When cubic SrCa3 (Pm-3m) is calculated with PET-OMAD-S (machine-learned potential), the G_VRH is 7.91 GPa, the Hill-averaged Young's modulus is 20.37 GPa, the max. Γ phonon freq. (computed cell) is 151.8 cm^-1, the mixing enthalpy (reference states: Ca and Sr, both in space group Fm-3m) is 11.44 meV per atom, the Poisson's ratio ν_H in the Hill approximation is 0.287 and the isotropic aggregate V_P is 3.639 km s⁻¹.

We ran GGA-PBEsol on rhombohedral MgCdSe2 (R3m) and found that its G_VRH is 15.10 GPa, its Hill-averaged Young's modulus is 41.16 GPa, its single-crystal elastic constant C11 is 75.75 GPa, its single-crystal elastic constant C12 is 40.37 GPa and its single-crystal elastic constant C13 is 34.82 GPa.